Computed values

Task: estimate the r2SCAN+SOC result for a TaNb2Mo3(010) slab in Amm2, orthorhombic (slab thickness = 6.4 Å) (remark: doubtful: it includes the strain energy of another functional's geometry).
Answer: surface energy 3.31 J/m²

Task: estimate the DFT (PBEsol) result for the (101) surface of Mg2Y3Sc in P4/mmm (7.0 Å film) (remark: doubtful: the cells may differ in a second way, such as a distortion that only some of them made, so their differences needn't come from the stated change).
Answer: surface energy 1.06 J/m²

Task: estimate the r2SCAN+SOC result for a CsICl6(11-20) slab in R-3m, rhombohedral (slab thickness = 10.0 Å) (remark: doubtful: it includes the strain energy of another functional's geometry).
Answer: surface energy 0.04 J/m²

Task: estimate the DFT (PBEsol) result for the (010) surface of Zr2VCN2 in Imm2 (9.0 Å film).
Answer: surface energy 1.37 J/m²

Task: estimate the SevenNet-l3i5 (machine-learned potential) result for the (11-20) surface of CaZnOS in P63mc (5.6 Å film).
Answer: surface energy 0.73 J/m²

Task: estimate the DFT (r2SCAN) result for a L21 HfNi2Al(110) slab (slab thickness = 4.3 Å) (remark: doubtful: it includes the strain energy of another functional's geometry).
Answer: surface energy 1.91 J/m²

Task: estimate the hybrid DFT (HSE06) result for a Co2ZnGe(110) slab in P4/mmm, tetragonal (slab thickness = 10.0 Å) (remark: doubtful: it includes the strain energy of another functional's geometry).
Answer: surface energy 1.43 J/m²

Task: estimate the DFT (r2SCAN) result for a LaIr2SnSb(100) slab in P4/nmm, tetragonal (slab thickness = 6.6 Å) (remark: doubtful: the cell's symmetry or starting geometry may have kept it from a lower structure).
Answer: surface energy 1.19 J/m²